Computed values

| Formula | Symmetry | Theory | Result |
|---|---|---|---|
| alpha-ZrPt | - | r²SCAN | density 12.42 g cm⁻³; energy above the convex hull of competing phases -136 meV/atom; cohesive energy E_c 6.89 eV atom⁻¹; DOS at the Fermi level 0.38 per eV per atom |
| Ag2InSbO6 | P2/m, No. 10 | r2SCAN+rVV10 | density 7.06 g cm⁻³; energy above the convex hull of competing phases 60 meV/atom; cohesive energy E_c 3.98 eV atom⁻¹ |
| Au3IrOF4 | Cmmm | r²SCAN | density 8.67 g cm⁻³; energy above the convex hull of competing phases 188 meV/atom; cohesive energy E_c 3.42 eV atom⁻¹; DOS at the Fermi level 0.49 per eV per atom |
| BaMoAgP3 | Pc, No. 7 | r²SCAN | density 5.64 g cm⁻³; energy above the convex hull of competing phases 85 meV/atom; cohesive energy E_c 4.10 eV atom⁻¹; DOS at the Fermi level 0.33 per eV per atom |
| CaAgCoF6 | Pca21, No. 29 | r2SCAN+U | density 4.59 g cm⁻³; energy above the convex hull of competing phases 17 meV/atom |
| ScGa5As | P4/nmm, No. 129 | r²SCAN | density 5.84 g cm⁻³; energy above the convex hull of competing phases 164 meV/atom; cohesive energy E_c 3.30 eV atom⁻¹; DOS at the Fermi level 0.39 per eV per atom |
| WNi3P5 | Pmn21, No. 31 | r2SCAN+rVV10 | density 7.20 g cm⁻³; energy above the convex hull of competing phases 39 meV/atom; cohesive energy E_c 4.99 eV atom⁻¹; DOS at the Fermi level 0.30 per eV per atom |
| La3Ru7 | R-3m, No. 166 | r²SCAN | density 8.28 g cm⁻³; energy above the convex hull of competing phases 238 meV/atom; cohesive energy E_c 5.50 eV atom⁻¹; DOS at the Fermi level 0.73 per eV per atom |